Calculated properties

Calculations on SiH$_3$SiH$_2$SiH$_2$* on Si-terminated Mo$_3$Si(110) precovered by N(CH$_3$)$_2$* at 3.7 nm⁻² (1.35 nm² surface supercell) with r2SCAN+rVV10//rev-vdW-DF2 (remark: the same calculation in rev-vdW-DF2 missed its lab check on clean surfaces; the layer rearranges into a higher form than its reference, and a lower one may exist; an adsorbate has partly split; the search may have missed a lower arrangement of the layer) yield an adsorption energy penalty vs. the clean surface (positive = weaker binding) of 0.31 eV. With RPBE//rev-vdW-DF2, we obtain for IrF$_6$ adsorbed on CO-precovered Ir(111) with 5.8 CO per nm² (1.03 nm² surface supercell) (remark: the same calculation in rev-vdW-DF2 missed its lab check on clean surfaces; it binds differently on the clean surface) an adsorption energy penalty vs. the clean surface (positive = weaker binding) of 0.97 eV.